| formula | system | theory | remark | ΔE_rxn (electronic) [eV] | reaction free energy at 200 °C with each gas at 1 bar [eV] | reaction free energy at 300 °C with each gas at 1 bar [eV] | reaction free energy at 400 °C with each gas at 1 bar [eV] |
|---|---|---|---|---|---|---|---|
| reaction RuOF4(g) + 2 N2H4(g) → Ru(s) + NHNH(g) + N2(g) + H2O(g) + 4 HF(g) | - | r2SCAN+rVV10//rev-vdW-DF2 | this method missed its lab check, putting depositions too far uphill | -3.40 | -6.39 | -6.94 | -7.50 |
| reaction RhCp(CO)2(g) + 5/2 N2O(g) → Rh(s) + 3/4 CpH(g) + CO2(g) + 9/4 CO(g) + 5/2 N2(g) + 1/4 H2O(g) | - | rev-vdW-DF2 | this method missed its lab check, putting depositions too far uphill | -4.24 | -6.73 | -7.20 | -7.67 |
| the reaction MoH2Cp2(g) + 7 SiHCl3(g) → MoSi2(s) + 5 SiCl4(g) + 5 C2H2(g) + 4 H2(g) + HCl(g) | - | r2SCAN+rVV10//rev-vdW-DF2 | this method missed its lab check, putting depositions too far uphill | 10.67 | 5.59 | 4.65 | 3.71 |
| reaction Co(Me-amd)2(g) + Si2H6(g) → CoSi2(s) + 2 CH3NC(CH3)NCH2(g) + 4 H2(g) | Me-amd: N,N'-dimethylacetamidinate | rev-vdW-DF2 | this method missed its lab check, putting depositions too far uphill | -0.27 | -2.80 | -3.24 | -3.68 |
| reaction 1/2 [IrCl3]2(g) + 3/2 HCHO(g) → Ir(s) + 3/2 CO(g) + 3 HCl(g) | - | optB88-vdW//rev-vdW-DF2 | this method missed its lab check, putting depositions too far uphill | -1.13 | -2.97 | -3.30 | -3.63 |
| reaction Ru(Me-amd)2(CO)2(g) + 1/2 Si2H6(g) → RuSi(s) + 2 CH3NCCH2(g) + 2 HCN(g) + 2 CO(g) + 9/2 H2(g) | Me-amd: N,N'-dimethylacetamidinate | rev-vdW-DF2 | this method missed its lab check, putting depositions too far uphill | 7.54 | 0.40 | -0.84 | -2.10 |
| reaction MoO2F2(g) + H2O(g) → Mo(s) + 3/2 O2(g) + 2 HF(g) | - | rev-vdW-DF2 | this method missed its lab check, putting depositions too far uphill | 7.70 | 6.73 | 6.54 | 6.35 |
| the reaction RuSi(s) + SiH2Cl2(g) → 1/2 Ru2Si3(s) + 1/2 SiCl4(g) + H2(g) | - | rev-vdW-DF2 | not checked against measurements | -0.40 | -0.57 | -0.59 | -0.62 |
| the reaction NiCp2(g) + Si2H6(g) → NiSi2(s) + 2 CpH(g) + 2 H2(g) | - | optB88-vdW//rev-vdW-DF2 | this method missed its lab check, putting depositions too far uphill | -2.17 | -3.14 | -3.35 | -3.56 |
| reaction 1/2 Ni2Si(s) + SiH2Cl2(g) → NiSi(s) + 1/2 SiCl4(g) + H2(g) | - | r2SCAN+rVV10//rev-vdW-DF2 | not checked against measurements | -0.25 | -0.42 | -0.45 | -0.48 |
| reaction 11 Al(C2H5)3(g) + 2 Ta(CH3)3Cl2(g) → Ta2Al(s) + 6 Al(C2H5)2(CH3)(g) + 4 Al(C2H5)2Cl(g) + 13/2 C2H4(g) + 13/2 C2H6(g) | - | rev-vdW-DF2 | this method missed its lab check, putting depositions too far uphill | -2.45 | -9.29 | -10.65 | -11.96 |
| reaction 2 Ni(acac)2(g) + 8 Al(CH3)2Cl(g) → Ni2Al3(s) + 4 Al(acac)Cl2(g) + Al(CH3)3(g) + 13 CH3(g) | acac: acetylacetonate | r2SCAN+rVV10//rev-vdW-DF2 | this method missed its lab check, putting depositions too far uphill | 9.17 | 3.62 | 2.68 | 1.76 |